Computed values

With r2SCAN, we obtain for Sb substituting for Pb (site 2 of 3) in Pb4SeTe3 in Pmmm (1 in 16) (remark: doubtful) a ΔE_sub of 1.5 eV.